First-principles data

We ran r2SCAN on an interstitial Cl atom (Cl(i)) in bixbyite La2O3 and found that its nearest-neighbor Cl-O distance (charge state +1) is 1.92 Å.